First-principles data

* CuSrSeF [P4/nmm, #129], (100) facet, 6.0 Å thick film: HSE06 E<sub>vac</sub> − E<sub>CBM</sub> 2.12 eV